First-principles data

PBE+SOC gives cubic rubidium trifluorocadmate (applied [001]–[110] shear of +1.5%) an electron band mass of 0.43 mₑ.
DFT-r2SCAN gives Be3PbO4 (P-62c) an electron band mass of 1.84 mₑ.
PBE+D4 gives ZnSe (R3m) (+1.5% biaxial strain in the (0001) plane, other dimensions held) an electron band mass of 0.09 mₑ. As measured, unstrained ZnSe (F-43m) has an electron mass of 0.16 m_e (zone-centre band edge, estimated for 0 K).
DFT-PBE predicts that ZrSi3O8 (C222) (remark: doubtful) has an electron band mass of 2.51 mₑ.